DFT results

According to optB88-vdW//rev-vdW-DF2, MoCl5 adsorbed on Mo(110) precovered with 14.3 Zn per nm² (1.12 nm² cell) (remark: the same calculation in rev-vdW-DF2 missed its lab check on clean surfaces) has a chemisorption or physisorption energy (negative if bound) of -2.88 eV.
According to rev-vdW-DF2, benzaldehyde adsorbed on TiN(111), with a full layer of O in the places of the next N, and H on one O in three (coverage 1.08 per nm², intact) (remark: not checked against measurements; an idealized termination; a bond of the surface opens) has an E_slab+ads − E_slab − E_ads,free of -0.68 eV.
At the RPA+rSE@PBEsol//r2SCAN+rVV10 level, α-cristobalite SiO2(101) with 4.9 Si-CH3 per nm² and adsorbed SiH4 (undissociated, 0.61 molecules/nm²) (remark: not checked against measurements) shows an E_slab+ads − E_slab − E_ads,free of -0.16 eV.
According to rev-vdW-DF2//r2SCAN+rVV10, NH3 adsorbed on AlN(0001) with 3/4 ML F (three F per four top Al atoms) (undissociated, 1.00 molecules/nm²) (remark: not checked against measurements; the slab has an unscreened polarization field; a bond of the surface opens) has an E_slab+ads − E_slab − E_ads,free of -2.52 eV.
At the HSE06-D3//r2SCAN+rVV10 level, atomic chlorine on clean a-InGaZnO4 (coverage of 0.86 × 10¹⁴ cm⁻²) (remark: not checked against measurements; the gap nearly closes, so it's sensitive to the cell and method; one small patch, and a learned potential made the glass) shows an E_slab+ads − E_slab − E_ads,free of -1.41 eV and an adsorption energy per half Cl2 molecule consumed, free Cl2 as reference of -0.09 eV.
According to RPBE//rev-vdW-DF2, CH3Cl on Si-terminated Mo3Si(110) (remark: the same calculation in rev-vdW-DF2 missed its lab check) has a chemisorption or physisorption energy (negative if bound) of 0.08 eV and a reaction energy to form it from the gases CH4, HCl and H2 of 1.02 eV.
According to rev-vdW-DF2, Ru(CO)5 adsorbed on Ru(0001) precovered with 7.5 H per nm² (1.59 nm² cell) (remark: this method missed its lab check on clean surfaces; a ligand is bound by another atom than usual; it may split as it lands) has a chemisorption or physisorption energy (negative if bound) of -3.87 eV.
At the r2SCAN+rVV10 level, trisilylamine adsorbed on bare Si(100), with buckled dimers (p(2×2)) (coverage 0.85 per nm², intact) (remark: this method missed its lab check; at best metastable, as a reacted form is lower in r2SCAN+rVV10) shows an E_slab+ads − E_slab − E_ads,free of -1.04 eV.
According to RPBE-D3//r2SCAN+rVV10, Ta(NtBu)(NEt2)3 adsorbed on 4H-SiC(0001), with one OH on each top Si atom (undissociated, 0.56 molecules/nm²) (remark: not checked against measurements; an idealized termination) has an E_slab+ads − E_slab − E_ads,free of -0.94 eV.
At the ωB97M-V//r2SCAN+rVV10 level, acetylacetone (enol) adsorbed on bare rutile SnO2(110) (undissociated, 0.78 molecules/nm²) (remark: depends on the slab's thickness; at best metastable, as a reacted form is lower in r2SCAN+rVV10) shows an E_slab+ads − E_slab − E_ads,free of -2.37 eV.
At the r2SCAN+rVV10 level, B2H6 adsorbed on hydroxylated anatase TiO2(001) with 4.7 × 10¹⁴ terminal OH per cm² (undissociated, 0.78 molecules/nm²) (remark: not checked against measurements; the real surface's reconstruction is left out) shows an E_slab+ads − E_slab − E_ads,free of -0.31 eV.
According to RPBE//rev-vdW-DF2, SiI4 adsorbed on Si-terminated NiSi2(111) (remark: the same calculation in rev-vdW-DF2 missed its lab check; an adsorbate has partly split) has a chemisorption or physisorption energy (negative if bound) of 0.41 eV and a reaction energy to form it from the gases HI, SiH4 and H2 of -1.91 eV.